First-principles data

TaNbW2Mo2 [Amm2], 1 + 1 superlattice / DFT (LDA) / E_form -0.08 eV atom⁻¹
InGa₂N₃ [Imm2, no. 44] / PET-MAD-S 1.6 (machine-learned potential) / E_form -0.46 eV atom⁻¹
indium monoselenide, nanosheet, bilayer, 180° twist, Se on top of In / PBE+D3(BJ) / ionization potential 5.66 eV
GeSb₂Se₄, nanosheet, parallel bilayer, Se-on-Ge stacking / rev-vdW-DF2 / cell length a 3.996 Å / average nearest-neighbor distance 2.786 Å / distance between the outermost atomic planes 23.92 Å / interlayer separation d (center to center) 13.44 Å